{"formula": "Lu2CoRu5B4", "sg": "Cmmm", "case": "+2% isotropic strain within the (010) plane", "xc": "rSCAN", "density of states N(E) averaged over approximately EF ± 0.4 eV [states/eV per atom]": 0.634, "elastic strain energy [meV per atom]": 11.00, "mean in-plane stress σ∥ (positive = tensile) [GPa]": 7.118}
{"formula": "TaWSe4", "case": "ultrathin sheet", "xc": "DFT-r2SCAN", "density of states N(E) averaged over approximately EF ± 0.2 eV [states/eV per atom]": 0.477}
{"formula": "ErRe2Fe10", "sg": "Immm", "xc": "DFT-PBE", "unit-cell edge length a [Å]": 4.686, "lattice parameter b [Å]": 8.424, "unit cell dimension c [Å]": 8.582}
{"formula": "WMoS2Se2", "sg": "P3m1", "xc": "PET-OMAD-S (machine-learned potential)", "remark": "doubtful: it includes the strain energy of another functional's geometry", "ΔHf [eV per atom]": -0.79}
{"formula": "NbP2", "sg": "I4/mmm", "xc": "vdW-DF", "ΔHf [eV per atom]": -0.41}
{"formula": "α-MgH2", "sg": "P42/mnm", "xc": "DFT-PBEsol", "unit-cell edge length a [Å]": 4.469, "unit cell dimension c [Å]": 3.005, "calculated density [g/cm³]": 1.456, "average nearest-neighbor distance [Å]": 1.925, "closest interatomic contact involving magnesium [Å]": 1.925, "expt.": "a = 4.503, c = 3.012 Å (α, rutile type), density 1.419 g/cm³ (rutile, X-ray)"}
{"formula": "SnGe", "sg": "P63mc", "xc": "DFT-PBE", "lowest zone-center optical phonon frequency (negative if imaginary) [1/cm]": 38.18}
{"formula": "Fe2CoNi", "sg": "P4/mmm", "case": "+1% biaxial strain in the (001) plane, other dimensions held", "xc": "DFT (LDA)", "density of states N(E) averaged over approximately EF ± 0.2 eV [states/eV per atom]": 1.342, "spin polarization around the Fermi energy [%]": -76.98, "maximum spin magnetic moment on a single atom [Bohr magnetons]": 2.669}
{"formula": "FeCo", "sg": "P-6m2", "case": "using the TiCo cell parameters", "xc": "vdW-DF-C09", "density of states N(E) averaged over approximately EF ± 0.2 eV [states/eV per atom]": 1.252, "mean magnitude of the group velocity on the Fermi surface [10⁵ m/s]": 2.568, "spin polarization around the Fermi energy [%]": -68.98, "maximum spin magnetic moment on a single atom [Bohr magnetons]": 2.779, "expt.": "unstrained FeCo (Pm-3m): ordered moment 2.9 μB (for Fe)"}
{"formula": "Ca2Au2Pb", "sg": "P4/mbm", "case": "under uniaxial strain of +2% in the [110] direction, other dimensions fixed", "xc": "DFT-PBEsol", "density of states N(E) averaged over approximately EF ± 0.2 eV [states/eV per atom]": 0.422}
{"formula": "AgCu2Al", "sg": "F-43m", "case": "under an applied pressure of 1.5 GPa", "xc": "DFT-PBEsol", "density of states N(E) averaged over approximately EF ± 0.2 eV [states/eV per atom]": 0.261, "mean magnitude of the group velocity on the Fermi surface [10⁵ m/s]": 12.53}
{"formula": "Pb2TiSnO6", "sg": "P4/mmm", "xc": "DFT (LDA)", "V/N [Å^3/atom]": 12.5}
{"formula": "double perovskite Ba2MgWO6", "sg": "Fm-3m", "case": "+0.8% isotropic strain within the (001) plane", "xc": "DFT-PBEsol", "lowest zone-center optical phonon frequency (negative if imaginary) [1/cm]": 111.8, "mean high-frequency relative permittivity": 4.598, "n∞ (orientational average)": 2.144, "birefringence (ne − no)": -0.003}
{"formula": "Sc6ZnInC2", "sg": "P4/mmm", "xc": "DFT-PBEsol", "ΔHf [eV per atom]": -0.58}
{"formula": "KCaZrTaO6", "sg": "F-43m", "xc": "DFT-r2SCAN", "V/N [Å^3/atom]": 13.4}
{"formula": "Pb2ZrTiO6", "sg": "P4mm", "case": "+0.75% uniaxial strain parallel to [100]", "xc": "DFT-PBEsol", "unit cell dimension c [Å]": 8.371, "calculated density [g/cm³]": 8.044, "average nearest-neighbor distance [Å]": 2.063, "shortest Zr–neighbor distance in the first coordination shell [Å]": 1.959, "d_max from Zr to its first coordination shell [Å]": 2.058, "mean ε_trans [%]": -0.292}